- reactant-complex minimum on the gas-phase potential energy surface for the protolysis ZrCl₄ + (CH₃)₃CNH₂ → Zr((CH₃)₃CNH)Cl₃ + HCl, singlet state: ωB97X-D3(BJ) H–Cl separation for the bond created by the reaction 2.67 Å, Mayer bond order (MBO) of the H–Cl bond created during the reaction 0.00
- transition state for the gas-phase protolysis reaction Rh(CH₃O)₂Cl + CH₃OH → Rh(CH₃O)₃ + HCl, on the singlet potential energy surface: ωB97X-D3(BJ) incipient H–Cl bond distance 1.36 Å, Mayer's bond order for the nascent hydrogen-chlorine bond 0.79
- the transition state of the gas-phase protolysis Ta(CH3)3ClI + HI → Ta(CH3)3I2 + HCl, singlet path: ωB97X-D3(BJ) incipient H–Cl bond distance 1.65 Å, Mayer's bond order for the nascent hydrogen-chlorine bond 0.33
- the transition state of the gas-phase silylation VOCl3 + SiHCl3 → VO(SiCl3)Cl2 + HCl, singlet path: ωB97X-D3(BJ) incipient H–Cl bond distance 1.43 Å, Mayer's bond order for the nascent hydrogen-chlorine bond 0.56
- the transition state of the gas-phase protolysis RuCl4 + H2O2 → Ru(OOH)Cl3 + HCl, singlet path: ωB97X-D3(BJ) (remark: spin-contaminated) incipient H–Cl bond distance 1.51 Å, Mayer's bond order for the nascent hydrogen-chlorine bond 0.57
- transition state for the gas-phase protolysis reaction GeCl₂(NH₂)₂ + NH₃ → GeCl(NH₂)₃ + HCl, on the singlet potential energy surface: ωB97X-D3(BJ) incipient H–Cl bond distance 1.47 Å, Mayer's bond order for the nascent hydrogen-chlorine bond 0.67
- the transition state of the gas-phase protolysis Ta(CH3)3Cl2 + CH3SH → Ta(CH3S)(CH3)3Cl + HCl, singlet path: ωB97X-D3(BJ) incipient H–Cl bond distance 1.38 Å, Mayer's bond order for the nascent hydrogen-chlorine bond 0.70
- transition state for the gas-phase protolysis reaction IrCl₃ + H₂O₂ → Ir(OOH)Cl₂ + HCl, triplet PES: ωB97X-D3(BJ) incipient H–Cl bond distance 1.41 Å, Mayer's bond order for the nascent hydrogen-chlorine bond 0.72
- the reactant complex of the gas-phase silylation RhCl3 + SiH2Cl2 → Rh(SiHCl2)Cl2 + HCl, singlet: ωB97X-D3(BJ) H–Cl separation for the bond created by the reaction 2.61 Å, Mayer bond order (MBO) of the H–Cl bond created during the reaction 0.00
- reactant complex (RC) of the protolysis MoCl₄(g) + H₂O₂(g) → Mo(OOH)Cl₃(g) + HCl(g), triplet multiplicity: ωB97X-D3(BJ) H–Cl separation for the bond created by the reaction 2.30 Å, Mayer bond order (MBO) of the H–Cl bond created during the reaction 0.07
- the transition state of the gas-phase protolysis MoO2Cl2 + CH3C(O)OH → MoO2(CH3C(O)O)Cl + HCl, singlet path: ωB97X-D3(BJ) incipient H–Cl bond distance 1.34 Å, Mayer's bond order for the nascent hydrogen-chlorine bond 0.82